[DFT (r2SCAN)] Si dangling bond back-bonded to two Si and one O near the HfSiO4/Si(001) interface, 0.6 Å into the Si from interface 2, the lower (001) face of Si against HfSiO4, total charge +1, reaction: Si-H → bare Si + H in a nearby bond (remark: one path at one site in one model; the products have a lower arrangement; the same calculation in HSE06 missed its lab check): E_a,rev = 0.45 eV
[r2SCAN+rVV10 on r2SCAN geometries] F-modified Mo(110) (21.5 F nm⁻² added to the bare surface), recoil ejection of F from the surface, kick along the outward normal to the F atom, which has 1 F-Mo bond to the surface and is outermost, 0.84 nm² cell at 0 K (remark: the same calculation in r2SCAN missed its lab check on differences between elements' cohesive energies): unrelaxed removal energy of neutral F (all atoms fixed) = 5.30 eV
[DFT-PBEsol] amorphous SiO2 surface carrying 4.1 × 10¹⁴ OH/cm², band of the antisymmetric Si-C stretch of CH3 bonded to Si (mixed with the skeletal bend at Si bonded to two C and two O; rock of CH3 bonded to Si; one mode per cell) at the reacting site after the step O-H* + SiMe3(OEt) → O-SiMe2(OEt)* + CH4, 1.5 nm² cell (remark: not checked against measurements; one small patch, and a learned potential made the glass; the product may have lower forms; rough, from few k-points): integrated IR absorption intensity per cell, summed over both in-plane polarisations = 140 km/mol
[ωB97M-V/SMD//B3LYP-D4] aqueous acid attack by H3O⁺ on cluster-modeled SiO2 (Si(OSiH3)(OH)2-OH) with hydrolytic Si-O bond rupture, 3 further explicit waters, etchant at 1 mol/L, associative path (remark: this method missed its lab check; the change with temperature is unreliable; probably too high, as the hydronium must stay beside the bond): free energy of activation ΔG_act (80 °C, max. rise from reactants or any prior minimum) = 82.9 kJ/mol, lg(k/s⁻¹) per bond from Eyring theory at 80 °C and c(etchant) = 1 mol/L = 0.6, free energy of activation ΔG_act (160 °C, max. rise from reactants or any prior minimum) = 99.6 kJ/mol, lg(k/s⁻¹) per bond from Eyring theory at 160 °C and c(etchant) = 1 mol/L = 0.9
[rev-vdW-DF2] bond scission in (CH3)2NNH2* to give N(CH3)2* and NH2* on Rh(111) with a pre-existing PF3 adlayer of density 3.0 nm⁻², 1.01 nm² cell (remark: this method missed its lab check on clean surfaces' barriers; the layer rearranges into a higher form than its reference, and a lower one may exist): activation energy (E_a) relative to the adsorbed reactant state = 0.71 eV, change in apparent activation energy relative to the clean surface, both measured from the gas phase = 0.00 eV
[harmonic transition-state theory on rev-vdW-DF2] reaction Al(CH3CH(CH2)CH3)2(hfac)* → Al(CH3CH(CH2)CH3)(hfac)* + CH3CH(CH2)CH3* on Al/Cu-terminated θ-CuAl2(101), hfac: hexafluoroacetylacetonate (remark: this method missed its lab check on barriers; the barrier may be far too high, as the top wasn't joined to the reactant; no saddle, as the path falls straight to the products; further bonds break past the saddle): log10 k_b (s⁻¹ per site, unit coverages) at 300 °C = 4.1, log10 of the reactive sticking coefficient at 300 °C = 0.0
[transition-state theory on PBEsol with r2SCAN+rVV10's prefactor] isolated Mn(ads) on biaxially strained Cu(111) (ε = −3%, compressive) (remark: not checked against measurements; only a scale, as the barrier is under 3 kT): k_hop per path along the easiest direction (T = 25 °C) = 6.8e+11 s⁻¹, k_hop per path along the easiest direction (T = 100 °C) = 8e+11 s⁻¹, k_hop per path along the easiest direction (T = 250 °C) = 9.6e+11 s⁻¹, k_hop per path along the easiest direction (T = 400 °C) = 1.1e+12 s⁻¹
[rev-vdW-DF2] clean Ge(001)-2×1, band of the twist of SiH2 bonded to C and Ge (mixed with the rock of CH3 bonded to Si; one mode per cell) at the reacting site after the step SiH3CH3(g) → SiH2CH3* + H* (at the two atoms of one dimer (bare Ge and bare Ge)), 2.6 nm² cell (remark: the product may have lower forms): ν̃_harm = 576 cm-1
[hybrid DFT (HSE06)] monoclinic HfO2 (P21/c), Ba on Hf's site next to Sn on Hf's site, in its lowest form at each charge (remark: the supercell may bias an open shell's anisotropy; not checked against measurements): (-1/-2) charge transition level above the VBM at -1.5% hydrostatic volume change = 1.768 eV, (-1/-2) charge transition level above the VBM at +1.5% hydrostatic volume change = 1.692 eV, (-1/-2) charge transition level above the VBM at +2% biaxial strain in the (001) plane = 1.625 eV, (-1/-2) charge transition level above the VBM at -1% strain under uniaxial stress along [100] = 1.807 eV, (-1/-2) charge transition level above the VBM at +1% strain under uniaxial stress along [100] = 1.648 eV
[r2SCAN+rVV10] amorphous Na2Si2O5 network, one He atom, at one cell's lowest site, centred 2.31 Å from the nearest atom of the undisturbed glass, closest contact He to Na 2.35 Å, at rest (remark: a learned potential made the glass): ω_harm of the guest (highest mode, fixed host) = 240 cm-1, 2nd highest harmonic frequency of the guest (host atoms fixed) = 180 cm-1, 3rd highest harmonic frequency from the guest-only partial Hessian = 90 cm-1
[hybrid DFT (HSE06)] GaP (gallium phosphide), O(P)-Te(P) pair, charge +1, spin 1/2, about C1 symmetry (remark: this charge is never the stable one): sum of Ga atomic spin populations = 0.61 electrons, sum of O atomic spin populations = 0.10 electrons, sum of P atomic spin populations = 0.29 electrons, sum of Te atomic spin populations = 0.01 electrons
[DFT (r2SCAN)] O vacancy plus F close to the interface between SiO2 and a polar face of GaN, 1.4 Å into the amorphous SiO2 from interface 2, the N face, (000-1), of GaN against SiO2 (remark: one site in one model; shallow levels aren't counted): charge state with the lowest formation energy at every Fermi level in the GaN gap = 1 e
[TASK] O vacancy with 2 added H atoms near the amorphous HfO2/amorphous SiO2 interface, 1.5 Å into the amorphous SiO2 from interface 1 (remark: one site in one model; a metastable level in HSE06; the same calculation in HSE06 missed its lab check): defect level (+2/+1) above E_V of a-HfO2 = 3.53 eV
[hybrid DFT (HSE06)] ZnInGaO4 (R3m), K on Zn's site (remark: the carriers may be the host's own; a charge may not be stable; the host's gap may be too narrow; not checked against measurements): E(+/0) - E_VBM = 0.42 eV, E_CBM - E(+/0) = 2.64 eV
[TASK] interstitial Si near the interface of SiO2 on Si(001) (model 3), 1.0 Å into the amorphous SiO2 from interface 1, bonded to 3 O at charge +2, bonded to 1 H + 3 Si at charge 0 (remark: one site in one model; shallow levels aren't counted; includes a wider rearrangement of the stack; the defect moves or rebonds away from this site): equilibrium charge state for any Fermi level position in the Si gap = 0.00 e
[HISS] interstitial O in amorphous In-Zn oxide (In:Zn = 1:3) (remark: a learned potential made the glass; not checked against measurements, and a related check on crystals missed): standard deviation of the (0/-2) charge transition level over sites = 0.14 eV, site-to-site standard deviation of the charge transition level ε(0/-2) relative to the VBM = 0.16 eV